Simulation summary

α-cristobalite SiO2(101) slab with 4.9 single Si–OH groups per square nanometer of surface, reaction O-AlBr2* + H2O → O-AlBr(OH)* + HBr (co-reactant's ligand exchange; following O-H* + AlBr3 → O-AlBr2* + HBr; the grafted Al is bonded to one O and one OH of the surface), 1.63 nm² cell
functional: r2SCAN+rVV10
remark: this method missed its lab check on barriers; a higher saddle may lie on the way; a lower path may exist; the products lie above the transition state; the saddle covers only part of the step
ΔE‡ relative to the adsorbed reactants: 1.14 eV
ΔE‡ relative to separated reactants: 0.04 eV
largest energy rise from any state to any later state along the reaction coordinate, including product desorption: 1.65 eV

fluorine substituting for oxygen in amorphous gallium zinc oxide with Ga:Zn = 1:5, at an O site originally bonded to Zn at 1.96 Å, Zn at 2.00 Å, Zn at 2.02 Å, Zn at 2.03 Å
functional: HISS
remark: a learned potential made the glass; not checked against measurements; one site in one model
Fermi level, counted upwards from the conduction band minimum, at which the ion takes two electrons and parts into a neutral O vacancy and a distant ion (charge +1): -0.25 eV

LaCl3(10-10) slab, reaction La(NMe2)* + Cl* + HNMe2(g) → La(NMe2)2* + HCl(g) at a top La atom (originally bonded to 8 Cl), 1.96 nm² cell
functional: RPBE//r2SCAN+rVV10
remark: not checked against measurements
reaction energy ΔE for taking up the ligand: 1.87 eV

chd* → cyclo[CH2CHCHCHCHCH]* + H* on Ru(0001) at a PF3 precoverage of 2.9 nm⁻², 1.02 nm² cell, chd: 1,3-cyclohexadiene
functional: harmonic transition-state theory on RPBE//rev-vdW-DF2
remark: may be too fast, as any rise to the separated fragments isn't counted
log10(k_f/s⁻¹) at 200 °C: 12.3
log10(k_f/s⁻¹) at 300 °C: 12.5
log10(k_f/s⁻¹) at 400 °C: 12.6

glassy Ga2O3, reaction Ga-O + HF → Ga-F + H-O of one molecule with one Ga-O bond, at one 2.01 Å bond picked as typical, with the attacked Ga bonded to 6 O, and the leaving O to 3 Ga at angles of 107° and 131° to the bond
functional: rev-vdW-DF2 on r2SCAN+rVV10 geometries
remark: the same calculation in r2SCAN+rVV10 missed its lab check on reaction energies; a learned potential made the glass; other bonds change too; the search is unsure in glasses with a metal; the molecule falls apart with no barrier; the attacked bond doesn't fully break
ΔE_r with respect to the isolated gas molecule and the empty glass host (exothermic if < 0): -0.09 eV

individual B atom on an uncovered NiAl(110) substrate
functional: RPBE
remark: the same calculation in r2SCAN+rVV10 missed its lab check on barriers
E_d (hopping, easiest direction): 1.363 eV

the gas-phase abstraction Ga(C2H5)3 + CH3 → Ga(C2H4)(C2H5)2 + CH4
functional: transition-state theory with Eckart tunneling on ωB97M-V//ωB97X-D3(BJ)
log10 of the per-collision reaction probability at 100 °C in the high-pressure limit: -9.5
log10 of the per-collision reaction probability at 200 °C in the high-pressure limit: -8.5
log10 of the per-collision reaction probability at 300 °C in the high-pressure limit: -7.7
log10 of the per-collision reaction probability at 400 °C in the high-pressure limit: -7.2

CH2N* → HCN* + H* step on Al-terminated D0₂₃-ZrAl3(110)
functional: harmonic transition-state theory on rev-vdW-DF2
remark: this method missed its lab check on barriers
log10(k_f/s⁻¹) at 200 °C: 1.4
log10(k_f/s⁻¹) at 300 °C: 3.4
log10(k_f/s⁻¹) at 400 °C: 4.8
log10 of the reverse rate constant in s⁻¹ at 300 °C, per site at unit coverages: 7.8

a free-standing (001) film of 6 cation layers cut from polar orthorhombic (Pca21) ZrO2, polar axis c, 1×2 cell, with 3 × (OH⁻ added on the positive face and H⁺ added on the negative face) per 53 Å² cell
functional: r2SCAN on r2SCAN+rVV10 geometries
remark: not checked against measurements; includes the effect of the field from its faces' net charge; rough, as the bare film leaves this phase
E_ads per charge pair put on the faces of the bare film by taking up H2O (negative if favourable): -1.438 eV

c-silicon, tellurium–selenium complex (Te(Si)–Se(Si)), charge +1, spin 1/2, about C3v symmetry, nucleus: Si with 3 Si at 2.33 to 2.34 Å and 1 Se at 2.41 Å, with the most spin, mean of 3 alike
functional: DD-PBE0 on HSE06 geometries
remark: probably depends on the cell's size; sensitive to the k-mesh; the isotropic part lacks core polarization
isotropic part of the ²⁹Si hyperfine tensor: -17.3 MHz
A_dip(²⁹Si) (A∥ = A_iso + 2A_dip): -10.0 MHz

oxygen vacancy near the a-La2O3/a-HfO2 interface, 0.4 Å into the amorphous HfO2 from interface 2, at a site bonded to 3 Hf + 1 La, Fermi level at the VBM of amorphous La2O3, against O2 molecules
functional: r2SCAN
remark: one site in one model; not checked against measurements
ΔE_f, charge state 0: 6.70 eV
ΔE_f, charge state -1: 10.09 eV

a-InGaZnO (In:Ga:Zn = 2:3:1), In atom (bonded to 5 O; 2.99 Å from the defect) at an O vacancy (charge +2; the missing O was bonded to 2 In and 2 Zn; nearest metals In at 1.8 Å, Zn at 2.0 Å, Zn at 2.3 Å, In at 3.0 Å and Ga at 3.3 Å)
functional: LAK on r2SCAN geometries
remark: such values missed their lab check, which had only other elements; a learned potential made the glass
¹¹⁵In C_Q: -314 MHz

wurtzite GaN (space group P63mc), Mn on Ga's site next to Sn on Ga's site, charge 0, spin 5/2, about C1 symmetry, nucleus: Mn with 4 N at 2.05 to 2.09 Å, part of the defect and with the most spin
functional: HSE06
remark: transition-metal guests' couplings missed their lab check; the orbital term is left out, and may be large
isotropic part of the manganese-55 hyperfine interaction: -106 MHz
⁵⁵Mn anisotropic hyperfine coupling b (A∥ = a + 2b): -0.66 MHz

gaseous BH(NMe3), name: hydrido(trimethylamine)boron
functional: binary-encounter-Bethe (BEB) theory on G0W0 levels//ωB97X-D3(BJ)
remark: not checked against measurements; a ground state's spin is unsure
total EI cross section (8 eV): 0.952 Å²
total EI cross section (10 eV): 1.88 Å²
total EI cross section (12 eV): 2.62 Å²
total EI cross section (15 eV): 3.83 Å²
total EI cross section (20 eV): 6.74 Å²
total EI cross section (30 eV): 11.1 Å²

Y/Cl co-substituted tetragonal Hf0.5Zr0.5O2 of space group P42/nmc, with Y on 6.25% of cation sites and Cl on 3.12% of anion sites, stress-free, one quasi-random Hf15Zr15Y2O62Cl2 cell
functional: r2SCAN+rVV10
remark: the tetragonal cell is distorted, and is tetragonal only on average
Z*(Y), mean: 3.96 e
Z*(Hf), mean: 5.24 e
Z*(Zr), mean: 5.35 e
Z*(O), mean: -2.65 e
Z*(Cl), mean: -1.19 e

the gas-phase insertion RhH(CO)4 + SiHCl → Rh(SiH2Cl)(CO)4
functional: ωB97M-V//ωB97X-D3(BJ)
transmission coefficient κ (Eckart tunneling, highest TS, 100 °C): 1.1
transmission coefficient κ (Eckart tunneling, highest TS, 200 °C): 1.1
transmission coefficient κ (Eckart tunneling, highest TS, 300 °C): 1
transmission coefficient κ (Eckart tunneling, highest TS, 400 °C): 1

Ga-Zn-O in the amorphous phase (Ga:Zn at. ratio 2:1), Ga atom (bonded to 4 O; 3.81 Å from the defect) at interstitial H (charge -1; as a hydroxyl; nearest metals Ga at 2.4 Å, Ga at 2.4 Å, Ga at 2.6 Å, Ga at 2.9 Å and Ga at 3.0 Å)
functional: HSE06 on r2SCAN geometries
remark: such values missed their lab check; a learned potential made the glass; metals trap two of the electrons; includes a lasting rearrangement of the glass
quadrupole interaction constant C_Q of the ⁷¹Ga nucleus: 20.3 MHz

HfF4(100) with a single extra HfF4 formula unit, ligand transfer F* + Hacac → acac* + HF, which hands acac to the added Hf atom (originally bonded to 6 F), 1.52 nm² cell
functional: rev-vdW-DF2//r2SCAN+rVV10
remark: r2SCAN+rVV10 missed its lab check on barriers; a higher saddle may lie on the way; a lower path may exist
reaction barrier with respect to the adsorbed reactant: 1.58 eV
energy of the transition state relative to the isolated reactants: -0.10 eV
reverse activation energy from an intermediate: 1.31 eV

chlorinated α-Al2O3(0001), with 5.1 terminal Cl and 5.1 bridging OH per nm², N atom (in C6H18N3Zr; bonded to 2 C and Zr, and to Al of the surface) of the adsorbed product of the step O-H* + Zr(NMe2)4 → O-Zr(NMe2)3* + HNMe2, coverage 0.73 per nm²
functional: r2SCAN on r2SCAN+rVV10 geometries
remark: the product may have lower forms
ground-state QTAIM charge of N: -1.49 e
Bader atomic charge q(N) in the core-hole final state, hole charge counted: -1.31 e
increase in the adsorbate's Bader electron population with the core hole (an overestimate of the charge transfer): 0.18

gaseous GeH2(OH), name: dihydrido(hydroxo)germanium
functional: binary-encounter-Bethe (BEB) theory on Hartree-Fock orbitals with an ωB97M-V threshold
remark: this method missed its lab check
maximum total EI cross section: 5.87 Å²

Ti substituting for Al at the coincidence interface of Al3Sc(111) with Ti(0001), most stable site, one solute atom per 0.87 nm², matched at 1:4 surface cells, rotated by 0°, Ti strained by -1.6% and -1.6%
functional: r2SCAN
remark: an idealized interface, with no sites tried inside the Ti
closest Ti-Al separation at the solute atom: 2.84 Å
closest Ti-Sc separation at the solute atom: 2.85 Å
Hirshfeld magnetic moment of the titanium solute: 1.25 μ_B
titanium solute atomic volume from Voronoi analysis: 17.0 Å3

polar orthorhombic (Pca21) HfO2 with La on 6.25% of the cation sites and compensating vacancies on 1.56% of the O sites, clamped to the polar phase's (111) plane at -1% biaxial strain, in its own lowest orientation, one quasi-random Hf30La2O63 cell
functional: HSE06 on r2SCAN+rVV10 geometries
remark: not checked against measurements
shift of the highest occupied level from its position in the polar Pca2_1 film, using anion alignment: 0.00 eV
ΔE_C relative to the polar Pca21 film (aligned at the anions): 0.00 eV

Ge(111), with one Cl on each top Ge atom, after adsorbing 1.6 O per nm², 1.25 nm² cell
functional: HSE06//r2SCAN+rVV10
remark: a rebuilt layer, which a real surface needn't reach; r2SCAN+rVV10 missed its lab check on level shifts
valence-band maximum (VBM) of the upper half-slab on the absolute vacuum scale: -6.52 eV
LUMO energy of the top half of the slab with respect to the vacuum level: -5.36 eV

gaseous Si(O)H, name: hydridooxosilicon
functional: G0W0@ωB97X-D3(BJ)//ωB97X-D3(BJ)
remark: not checked against measurements
E_B of occupied level 7 (numbered from the HOMO, degenerate levels grouped): 16.4 eV
E_B of occupied level 8 (numbered from the HOMO, degenerate levels grouped): 17.3 eV
E_B of occupied level 9 (numbered from the HOMO, degenerate levels grouped): 29.0 eV